Formula  Case  Method  Remark  Result
gaseous PtI2⁺  doublet, cation of: platinum diiodide  ωB97X-D3(BJ)  the ion may have a lower form  shortest Pt-I distance (center to ligand) 2.386 Å; longest Pt-I distance (center to ligand) 2.431 Å; I-Pt-I angle 91 degrees
gaseous PtI3⁻  singlet, anion of: platinum triiodide  ωB97X-D3(BJ)  -  shortest Pt-I distance (center to ligand) 2.491 Å; longest Pt-I distance (center to ligand) 2.549 Å; smallest I-Pt-I angle 96 degrees; largest I-Pt-I angle 168 degrees